* Al2Ga2O8Sn (space group C2/m), -1% biaxial strain in the (001) plane: DFT-PBEsol lattice constant a 11.76 Å, lattice constant b 3.009 Å, lattice constant c 9.553 Å, density 5.173 g/cm³, mean distance to the nearest neighbour 1.865 Å, shortest distance from Al to its first shell of neighbours 1.853 Å
* Mo2F5 (space group C2/c): DFT-PBEsol (remark: not the ground state) magnetic moment 1.00 μB/atom
* Ba2CaO9Ti3 (space group Amm2): rigid-ion Morse (force field) (remark: doubtful) bulk modulus 166 GPa
* CSi5N8 (space group I-4), -1.5% uniaxial strain along [001], other dimensions held: DFT (LDA) (remark: doubtful) hole mass (harmonic mean over directions) 1.465 m_e